formula & symmetry & system & functional & remark & result \\
\hline
(11$\bar{2}$0)-oriented TiVMo$_2$N$_4$ surface & P$\bar{6}$m2 & 4.2 Å film & GGA-PBEsol & - & electronic DOS in a window of about ±0.2 eV centered on the Fermi energy 0.763 states/eV per atom \\
(11$\bar{2}$0)-oriented HgAsP surface & R3m & 7.0 Å film & HISS+SOC & - & computed E$_g$^dir 0.655 eV \\
zinc titanium nitride (ZnTiN$_2$) & I$\bar{4}$2d & substitutional carbon impurity at the nitrogen site (C$_{\mathrm{N}}$), 1 in 16 & HSE06 hybrid DFT & - & cell parameter a 4.597 Å; lattice constant c 9.145 Å; average bond length at the dopant site (4 nearest neighbors) 2.052 Å; change in average atomic volume 0.799 % \\
Sc$_6$PTe$_3$Se$_2$ & C2/m & substitutional yttrium impurity at the scandium site (Y$_{\mathrm{Sc}}$) (site 2 of 2), 1 in 18 & HSEsol & - & electronic DOS in a window of about ±0.4 eV centered on the Fermi energy 0.334 states/eV per atom \\
SrSn$_2$Te$_3$ & C2/m & substitutional antimony impurity at the tellurium site (Sb$_{\mathrm{Te}}$) (site 1 of 2), 1 in 15 & r2SCAN meta-GGA & doubtful: the cells may differ in a second way, such as a distortion that only some of them made, so their differences needn't come from the stated change & substitutional energy 1.36 eV \\
pyrochlore-type indium disilicate & - & substitutional bismuth impurity at the indium site (Bi$_{\mathrm{In}}$), 1 in 8 & r²SCAN+rVV10 & - & substitutional energy 2.27 eV \\
arsenic telluride (As$_2$Te$_3$) & - & substitutional chlorine impurity at the tellurium site (Cl$_{\mathrm{Te}}$) (3-fold site) in a sheet, 4.76% Cl & r2SCAN meta-GGA & - & out-of-plane distance between the outermost atoms 7.103 Å; average bond length at the dopant site (3 nearest neighbors) 2.954 Å; relative variation of the area per atom 1.636 % \\
Co$_3$Cu$_3$S$_8$ & R$\bar{3}$m & neutral copper-on-cobalt antisite defect (Cu$_{\mathrm{Co}}$), 28-atom cell & DFT-LDA & - & electronic DOS in a window of about ±0.4 eV centered on the Fermi energy 0.684 states/eV per atom \\